Computed values

We ran r2SCAN+rVV10//rev-vdW-DF2 on CH₃CH₂CH₂C* → CH₃CH₂CHC* + H* on the Mo/Si-terminated (110) surface of tetragonal MoSi₂ (remark: not checked against measurements) and found that its ΔrE for separately adsorbed species is 0.60 eV.